{"formula": "NH2⁻ formation via Ge atom loss upon electron attachment to gas-phase Ge(NH2)", "xc": "r2SCAN-D4//ωB97X-D3(BJ)", "remark": "not checked against measurements; an atom's spin-orbit lowering may be too small", "minimum energy thermochemically required for the reaction at 0 K [eV]": 3.08}
{"formula": "dissociative attachment of a free electron to CFBr2I (gas phase, products CFBr2⁻ and I)", "xc": "PBE0-D3(BJ)//ωB97X-D3(BJ)", "remark": "not checked against measurements", "minimum energy thermochemically required for the reaction at 0 K [eV]": -0.39}
{"formula": "Cu(111) (clean surface)", "case": "ordered monolayer of the thiol C11H25NS (R-SH → RS* + ½ H2, R = 11-aminoundecyl), 3.64 molecules per nm², 1 per cell", "xc": "BEEF-vdW on rev-vdW-DF2 geometries", "remark": "not checked against measurements", "work function of the bare surface [eV]": 4.99}
{"formula": "bare (0001) face of ruthenium", "case": "(cyclopentadienyl)tris(dimethylamido)hafnium adsorbed on a full inhibitor layer of trimethylamine (bound by NMe3 → C3H8N* + ½ H2; 3.2 per nm²), less one molecule per cell,, 1.57 nm² cell", "xc": "transition-state theory on rev-vdW-DF2//r2SCAN+rVV10", "remark": "not checked against measurements; with estimated vibrations", "Arrhenius activation energy of molecular desorption at 250 °C [eV]": 0.76, "log10[k_des,mol (s⁻¹)] at 150 °C": 10.0, "log10[k_des,mol (s⁻¹)] at 250 °C": 11.7, "log10[k_des,mol (s⁻¹)] at 350 °C": 12.9}
{"formula": "pair of neutral Pt atoms in vacuum", "case": "lowest electronic state found", "xc": "scalar-relativistic r2SCAN", "splitting between the two lowest-energy electron configurations found (R = 0.7 Å) [eV]": 0.49, "splitting between the two lowest-energy electron configurations found (R = 0.8 Å) [eV]": 0.21, "splitting between the two lowest-energy electron configurations found (R = 0.9 Å) [eV]": 0.28, "splitting between the two lowest-energy electron configurations found (R = 1 Å) [eV]": 0.82, "splitting between the two lowest-energy electron configurations found (R = 1.2 Å) [eV]": 0.97, "splitting between the two lowest-energy electron configurations found (R = 1.3 Å) [eV]": 0.17}
{"formula": "gas-phase dissociative ionization e⁻ + Mo(NtBu)2Me2 → Mo(NtBu)2Me + CH3⁺ + 2 e⁻", "xc": "ωB97M-V//ωB97X-D3(BJ)", "remark": "not checked against measurements", "minimum energy thermochemically required for the reaction at 0 K [eV]": 12.68}
{"formula": "adsorbate-free Ir (111) facet", "case": "O atom (bonded to 2 H, and to Ir of the surface) of intact adsorbed H2O, coverage 0.98 per nm²", "xc": "r2SCAN ΔSCF on r2SCAN+rVV10 geometries", "O 1s core-level binding energy relative to EF (calibrated against one experimental peak) [eV]": 533.13}
{"formula": "amorphous indium zinc oxide with an atomic In:Zn ratio of 2:1", "case": "In atom (bonded to 5 O; 3.51 Å from the defect) at an O vacancy holding one H (charge +1; as H on metal; the missing O was bonded to 3 In; nearest metals In at 1.8 Å, In at 2.1 Å, In at 3.5 Å, In at 3.6 Å and In at 3.6 Å)", "xc": "r2SCAN meta-GGA", "remark": "not checked against measurements; a learned potential made the glass; includes a lasting rearrangement of the glass; without the cell's charged background, about 0.2 eV higher per unit of positive charge; with the core hole its sign may differ", "In 1s binding energy shift in the initial-state approximation, relative to the In mean in the pristine film [eV]": 0.09, "initial-state chemical shift of the In 1s XPS binding energy from the same atom's defect-free value [eV]": 0.47}
{"formula": "monoanion [FeF2(OH)(H2O)]⁻ in water solution", "case": "distorted tetrahedral, quintet", "xc": "B3LYP-D4/C-PCM with no outer waters", "O-H bond distance (most positive H) [Å]": 0.971, "E_ZPE [kJ mol⁻¹]": 100.6, "CN of Fe": 4}
{"formula": "TiN(100) (clean surface)", "case": "(2,4-dimethylpentadienyl)(ethylcyclopentadienyl)ruthenium adsorbed on a full inhibitor layer of trimethoxy(propyl)silane (bound by Si(nPr)(OMe)3 → SiC5H13O2* + CH3O*; 1.7 per nm²), less one molecule per cell,, 1.78 nm² cell, gas at 10 Pa", "xc": "transition-state theory on rev-vdW-DF2//r2SCAN+rVV10", "remark": "not checked against measurements; its electronic state is in doubt; with estimated vibrations", "log10 θ_mol,eq (fractional, non-reactive) at 250 °C": -7.9}
{"formula": "an isolated pair of neutral S and La atoms", "case": "lowest electronic state found, classical scattering by the repulsive part of the potential, by centre-of-mass energy", "xc": "scalar-relativistic CCSD(T)", "remark": "not checked against measurements", "momentum-transport cross section for collisions at 100 eV [Å²]": 4.70, "momentum-transport cross section for collisions at 300 eV [Å²]": 2.80, "momentum-transport cross section for collisions at 1000 eV [Å²]": 1.37}
{"formula": "clean RuO2(110) with adsorbed H2S", "case": "coverage 0.85 per nm², intact", "xc": "vdW-DF2", "remark": "the same calculation in r2SCAN+rVV10 missed its lab check; at best metastable, as a reacted form is lower in r2SCAN+rVV10", "adsorption energy, negative when adsorption is favourable [eV]": -1.11}
{"formula": "short-circuited Al(111)/wurtzite Al0.67Sc0.33N(0001)/Al(111) capacitor", "case": "8 cation planes thick, ordered alloy with zigzag chains of the rarer cation, fcc Al strained to fit the film, abrupt single-domain model, with 2/3 N added for each outermost cation at its top interface, polarized toward the top interface", "xc": "LDA on r2SCAN+rVV10 geometries", "remark": "not checked against measurements; an electrode reconstructed", "through-thickness electric field in the film (positive along P, negative against it) [MV/cm]": 0.0}
{"formula": "F on O's site in amorphous In-Ga oxide (In:Ga = 1:5)", "case": "at an O site originally bonded to Ga at 1.84 Å, Ga at 1.87 Å, In at 2.09 Å, Fermi level at the conduction band minimum, against ½F2 and ½O2", "xc": "r2SCAN meta-GGA", "remark": "a learned potential made the glass; not checked against measurements; one site in one model; includes a lasting rearrangement of the glass", "E_f (q = +1) [eV]": -0.58}
{"formula": "substitutional Al on the Hf site in amorphous Hf41Si11N48", "case": "mean over sites", "xc": "RPBE on r2SCAN geometries", "remark": "not checked against measurements; a learned potential made the glass", "substitutional energy with respect to bulk aluminum and bulk hafnium [eV]": 1.63}
{"formula": "Σ3 (110) twist grain boundary in fluorite CoSi2", "xc": "LAK + Landauer transport", "remark": "the same calculation in r2SCAN missed its lab check on pure metals' clean boundaries", "AR [fΩ m²]": 1.88, "mean reflection coefficient for electrons [%]": 59.9, "ballistic Landauer conductance per unit area [×10¹⁵ S/m²]": 0.3184}
{"formula": "Cl⁻ coordination to aqueous [GaCl(H2O)5]²⁺ forming [GaCl2(H2O)4]⁺ and releasing H2O", "xc": "DLPNO-CCSD(T)/CBS//B3LYP-D4 plus ωB97M-V/SMD solvation with no outer waters", "remark": "the same calculation in ωB97M-V/SMD missed its lab check; the method's mean absolute error on like measurements is 9.5 log units", "log10 of the stability constant at 25 °C": 12.3}
{"formula": "hydroxylated α-cristobalite SiO2(101) (single silanols, 4.9 OH/nm²)", "case": "band of the antisymmetric C-H stretch of CH3 bonded to C (12 modes per cell) at the reacting site after the step O-H* + Mo(NtBu)2(NMe2)2 → O-Mo(NtBu)2(NMe2)* + HNMe2, 1.6 nm² cell", "xc": "DFT (PBEsol)", "remark": "not checked against measurements; the product may have lower forms; rough, from few k-points", "infrared intensity per cell, sum of the two in-plane polarizations [km/mol]": 160}
{"formula": "the gas-phase dissociative ionization e⁻ + OEt → HCHO + CH3⁺ + 2 e⁻", "case": "parent molecule: ethoxyl radical", "xc": "B2GP-PLYP-D3(BJ)//ωB97X-D3(BJ)", "remark": "not checked against measurements; a structure keeps a stray imaginary mode", "minimum energy thermochemically required for the reaction at 0 K [eV]": 10.24}
{"formula": "bare β-Si3N4(0001)", "case": "reaction ZnEt2 → ZnEt* + Et* (dissociative adsorption), 1.50 nm² cell", "xc": "r2SCAN+rVV10", "remark": "not checked against measurements", "relative energy of the product (non-interacting reactants taken as zero) [eV]": -4.12, "reaction energy (from the separated reactants to the product, at the best site found) [eV]": -4.24}
{"formula": "aqueous [VO2(C2H4NO2)(H2O)] complex", "case": "distorted trigonal bipyramidal, singlet, ligand bound by 1 amine N and 1 carboxyl O; ligand, in any protonation state: glycinate", "xc": "ωB97M-V/SMD//B3LYP-D4 with no outer waters", "HOMO energy [eV]": -10.543, "lowest unoccupied molecular orbital (LUMO) energy (state may be diffuse) [eV]": -0.144, "implicit solvation energy [kJ mol⁻¹]": -139.6, "dipole magnitude [D]": 3.20}
{"formula": "substitutional Li on the Ta site in amorphous Ta4N5", "case": "mean over sites", "xc": "r2SCAN meta-GGA", "remark": "not checked against measurements; a learned potential made the glass", "substitutional energy with respect to bulk lithium and bulk tantalum [eV]": -0.12}
{"formula": "O(2×1)/Mo(110) with threefold-hollow adsorption at θ_O = 0.5", "case": "surface O atom (bonded to 3 Mo, and to Ga of the adsorbate; 0.1 Å above the adsorbate-free surface's top heavy atom) beside intact adsorbed GaEt3, coverage 0.89 per nm²", "xc": "r2SCAN ΔSCF on r2SCAN+rVV10 geometries", "remark": "its lab check passed, but had no case like this; at best metastable, as a reacted form is lower", "O 1s core-level binding energy relative to EF (calibrated against one experimental peak) [eV]": 530.47}
{"formula": "the reaction CH3NH2* → CH3* + NH2* on W(110)", "xc": "r2SCAN+rVV10//rev-vdW-DF2", "remark": "not checked against measurements", "reaction energy with each species adsorbed separately [eV]": -1.47}